{"formula": "tetragonal InAlTl2Se4", "sg": "I-42m, #121", "xc": "DFT-r2SCAN", "calculated minimum direct band gap [eV]": 1.047}
{"formula": "monoclinic Mo2SeS3", "sg": "Cm, #8", "case": "two-dimensional crystal, thickness of 2 layers", "xc": "DFT-HSE06", "calculated minimum direct band gap [eV]": 2.240}
{"formula": "NbP", "sg": "I41md", "case": "(110) surface, 8.2 Å film", "xc": "DFT-PBE", "remark": "doubtful: the gap is so narrow that the bands may be crossed or inverted", "calculated minimum direct band gap [eV]": 0.207}
{"formula": "orthorhombic HgCdTe2 (100) surface", "sg": "Pmn21, #31", "case": "6.9 Å slab", "xc": "HSEsol", "calculated minimum direct band gap [eV]": 2.110}